wurtzite zinc oxide (P63mc, no. 186), silver on the zinc site (Ag_Zn), charge -1, atom: Zn with 4 O at 1.91 to 1.99 Å, 3.2 Å from the defect; r²SCAN ΔSCF (remark: such values missed their lab check, which had only other elements); change in zinc 2p binding energy from its perfect-crystal value: -0.54 eV; Zn 2p BE shift due to initial-state effects, relative to the perfect lattice: -0.50 eV; final-state term of the Zn 2p CLS (referenced to the defect-free bulk): -0.04 eV
a-InGaZnO4 (cooling rate 3 K/ps), Zn atom (with a share of the trapped electrons; neighbours O at 1.89 and 1.95 Å; nearest metal Ga at 2.34 Å; 2.74 Å from the defect) at interstitial H (charge -1; as a hydroxyl; nearest metals Ga at 2.4 Å, Zn at 2.5 Å, Ga at 2.5 Å, Zn at 2.7 Å and Zn at 2.8 Å); LAK ΔSCF on r²SCAN geometries (remark: not checked against measurements; a learned potential made the glass; it may ionize in a larger cell; metals trap two of the electrons, and in HSE06 such forms are almost never as stable as charge +1; includes a lasting rearrangement of the glass; without the cell's charged background, about 0.2 eV higher per unit of positive charge); Zn 2p core-level binding energy shift relative to the Zn average in the defect-free film: -0.25 eV